Calculated properties

We ran PBE0-D3(BJ) on gaseous [Mg(OSiMe3)2]2 and found that its shortest Mg-O bond in the coordination sphere of the central atom is 1.796 Å, its longest center-to-ligand Mg-O distance is 1.943 Å, its q(Mg) of the central atom, IAO is 1.69 e, its QTAIM charge on the central Mg is 1.75 e and its central atom–central atom distance is 2.803 Å.